Simulation summary

Crystal  Space group  Functional  Electron effective mass m* [m_e]
magnesium zinc phosphide Mg2ZnP2  P3m1, No. 156  r2SCAN  0.28